Calculated properties

Compound  Symmetry  Method  Result
ScCoP  Pnma  r2SCAN meta-GGA  G 102 GPa; elastic modulus (E) 252 GPa; Poisson ratio (ν) 0.23; calculated density 5.46 g cm⁻³; bulk modulus −V(∂P/∂V) 155 GPa; universal anisotropic index 0.20
K2Pt(CN)4  Pccn  r2SCAN meta-GGA  average Bader charge of K 0.89 e; average Bader charge of Pt 0.64 e; average Bader charge of C 0.86 e; average Bader charge of N -1.47 e
LiYF4  I41/a  r2SCAN meta-GGA  shortest Li–F distance 1.89 angstrom; shortest Y–F distance 2.25 angstrom
NpTiS3  Pnma  r2SCAN meta-GGA  Np-6d N(EF) per eV per Np atom 0.095; Np-5f N(EF) per eV per Np atom 0.14; Ti-3d N(EF) per eV per Ti atom 0.86; S-3p N(EF) per eV per S atom 0.060
Rb2TlInCl6  P2_1/c  r²SCAN+rVV10  ΔEf -1.8 eV atom⁻¹
Y3Pd3Ag2  P6_3/mcm  r2SCAN meta-GGA  optical absorption per unit volume of a small spherical particle in water between 400 and 700 nm 26 μm²/μm³; optical absorption per unit volume of a small spherical particle in water between 700 and 1350 nm 4.9 μm²/μm³
Cs4K2CuSi2O8  P4_2/mnm  r2SCAN meta-GGA  c-axis hole mass mh,c 7.3 m_e
PbTiTaO6  P-31c  r2SCAN meta-GGA  total DOS at the Fermi energy calculated with SOC 0.40 per eV per atom
NbRuB  P-62m  r2SCAN meta-GGA  ΔEf -0.6 eV atom⁻¹
BaAu4Al8Si  I4/mmm  r2SCAN meta-GGA  total DOS at the Fermi energy calculated with SOC 0.25 per eV per atom
Yb5Si3  P6_3/mcm  r2SCAN meta-GGA  Vzz at the Si nucleus 2.76 ×10²¹ V/m²; EFG asymmetry parameter η at the Si site 0.15
Ca2Rh3PdGe4  P-4m2  r2SCAN meta-GGA  Ca-3d N(EF) per eV per Ca atom 0.44; Rh-4d N(EF) per eV per Rh atom 0.70; Pd-4d N(EF) per eV per Pd atom 0.41; Ge-4s N(EF) per eV per Ge atom 0.056; Ge-4p N(EF) per eV per Ge atom 0.55
Sr6CaMg  I4/mmm  r2SCAN meta-GGA  magnetic polarization J 0.050 T; spin polarization at EF -12 %
W2Ni5Ir2  P-1  r2SCAN meta-GGA  (ρλ)_max (worst transport axis) 16.4 ×10⁻¹⁶ Ω m²
BaP  Pbca  r²SCAN+rVV10  average volume per atom 32 Å^3/atom
KAg2CrCl6  R3  r²SCAN+U+rVV10  ΔEf -1.2 eV atom⁻¹